Simulation summary

## HfO2 (amorphous, 6.7 surface F per nm²), surface Hf atom (bonded to 3 O and 3 F, and to N of the adsorbate; 2.6 Å below the adsorbate-free surface's top heavy atom) beside intact adsorbed HfCp(NMe2)3, θ = 0.84 nm⁻²
r²SCAN+rVV10 results
remark: one small patch, and a learned potential made the glass; the surface is metastable, as it has a lower form
shortest bond length Hf-O: 2.01 Å
longest bond length Hf-O: 2.04 Å
shortest bond length Hf-F: 2.20 Å
longest bond length Hf-F: 2.31 Å
bond length Hf-N (to the adsorbate): 2.44 Å